Calculated properties

When PdCrTe<sub>4</sub> [P2/m] is calculated with rev-vdW-DF2, the net magnetization is 0.4 μ_B/atom.
When RuPtAgAl [F-43m] is calculated with DFT (r2SCAN), the net magnetization is 0.4 μ_B/atom.
We ran hybrid DFT (HSE06) on B2 MnPd [Pm-3m] (+1.2% biaxial strain in the (001) plane) (remark: not the ground state) and found that its net magnetization is 2.4 μ_B/atom.
We ran DFT (r2SCAN) on NpS [Fm-3m] and found that its net magnetization is 2.0 μ_B/atom.
When Co<sub>8</sub>Fe<sub>4</sub>SnSi<sub>3</sub> [Pm-3m] is calculated with optB88-vdW+SOC, the net magnetization is 1.3 μ_B/atom.
We ran LDA (VWN) on Ti<sub>3</sub>Cu<sub>4</sub> [I4/mmm] (remark: doubtful: the smearing may have much effect on the result) and found that its net magnetization is 0.0 μ_B/atom.
We ran TM on CoPt<sub>2</sub>Ni<sub>3</sub> [Pmmm] (at 4 GPa) and found that its net magnetization is 0.8 μ_B/atom.
We ran PBEsol+SOC on TiNi<sub>7</sub> [P-6m2] and found that its net magnetization is 0.1 μ_B/atom.